Calculated properties

* wurtzite AlN with 4.17% Sr and 4.17% Zr on the cation sublattice, stress-free, one quasi-random Al44Sr2Zr2N48 cell, single domain: DFT-LDA (remark: not checked against measurements) piezoelectric stress coefficient e33 1.84 C/m², piezoelectric stress coefficient e31 -0.65 C/m², piezoelectric stress coefficient e15 -0.40 C/m², effective e31 of a clamped film -1.34 C/m²